With r2SCAN, we obtain for orthorhombic B4 Co1 Y1 in Cmmm a modulus of rigidity of 174 GPa and a modulus of elasticity of 401 GPa.
With r2SCAN, we obtain for tetragonal Be3 Cu4 Ni5 in P4/mmm a modulus of rigidity of 87 GPa and a modulus of elasticity of 225 GPa.
With r2SCAN, we obtain for tetragonal Bi2 Cd1 Sr1 in I4/mmm a modulus of rigidity of 22 GPa and a modulus of elasticity of 55 GPa.
With r2SCAN, we obtain for tetragonal B1 Be2 Li1 O4 in I-42m a modulus of rigidity of 138 GPa and a modulus of elasticity of 339 GPa.
With r2SCAN, we obtain for orthorhombic N3 Ta1 Ti2 in Immm a modulus of rigidity of 184.4 GPa and a modulus of elasticity of 462 GPa.
Calculations on orthorhombic Cd1 Pd2 Sr2 in Immm with r2SCAN yield a modulus of rigidity of 23 GPa and a modulus of elasticity of 60 GPa.
With r2SCAN, we obtain for hexagonal S3 Ta1 Zr1 in P6<sub>3</sub>22 a modulus of rigidity of 66 GPa and a modulus of elasticity of 163 GPa.
With r2SCAN+rVV10, we obtain for trigonal Cr1 La1 O6 Te1 in P-31c a modulus of rigidity of 60 GPa and a modulus of elasticity of 158 GPa.
With r2SCAN, we obtain for tetragonal Ga2 K1 Te2 Zr2 in I4/mmm a modulus of rigidity of 29 GPa and a modulus of elasticity of 73 GPa.
With r2SCAN, we obtain for hexagonal B2 Ba3 O12 Zr3 in P-62m a modulus of rigidity of 47.8 GPa and a modulus of elasticity of 128 GPa.
Calculations on hexagonal Cu1 Ni2 Sc1 Zn2 in P6/mmm with r2SCAN yield a modulus of rigidity of 51 GPa and a modulus of elasticity of 135 GPa.
With r2SCAN, we obtain for hexagonal B4 Ti1 V1 in P6/mmm a modulus of rigidity of 262.6 GPa and a modulus of elasticity of 599 GPa.